Calculated properties

## the aqueous equilibrium [Ce(NO3)(H2O)7]²⁺ ⇌ [Ce(NO3)(OH)(H2O)6]⁺ + H⁺, ligand, in any protonation state: nitrate
r2SCAN-D4/SMD//B3LYP-D4 with no outer waters and a literature proton hydration energy results
remark: the same calculation in ωB97M-V/SMD missed its lab check; the method's mean absolute error on like measurements is 4.0 log units; Ce's f orbital was held fixed, which can move it by several kJ/mol
acid dissociation constant (pKa) at 25 °C: 6.9

## the aqueous equilibrium [In(CH2N5)(CH3N5)(OH)(H2O)3]⁺ ⇌ [In(CH2N5)2(OH)(H2O)3] + H⁺, ligand, in any protonation state: 5-aminotetrazolate
ωB97M-V/SMD//B3LYP-D4 with 12 explicit outer waters results
remark: this method missed its lab check; the method's mean absolute error on like measurements is 1.6 log units
acid dissociation constant (pKa) at 25 °C: 7.2
ΔG°_rxn(25 °C): 41.0 kJ mol⁻¹